Computed values

When interstitial Ti in 4H-SiC in P63mc (4H polytype, charge 0, spin 1, about Cs symmetry, nucleus: C with 4 Si at 1.80 to 1.97 Å and 1 Ti at 2.14 Å, 2.14 Å from the atom with the most spin, mean of 2 alike) is calculated with PBEsol on HSE06 geometries (remark: the ground state is unsure), the carbon-13 contact hyperfine coupling is 0.65 MHz, the dipolar part of the ¹³C hyperfine interaction, (A∥ − A_iso)/2 is 2.32 MHz and the net spin within the atom's Voronoi cell is 0.084 electrons.
We ran HSE06 on the nitrogen-vacancy (NV) center (NC–VC) in cubic diamond (carbon) (charge -2, spin 1/2, about Cs symmetry, nucleus: C with 4 C at 1.54 to 1.56 Å, 2.46 Å from the atom with the most spin, mean of 2 alike) and found that its carbon-13 contact hyperfine coupling is 25.8 MHz, its dipolar part of the ¹³C hyperfine interaction, (A∥ − A_iso)/2 is 3.05 MHz, its net spin within the atom's Voronoi cell is 0.025 electrons, its l = 0 projected spin population in the atom's PAW sphere is 0.004 electrons and its integrated p spin density inside the atomic PAW sphere is 0.014 electrons.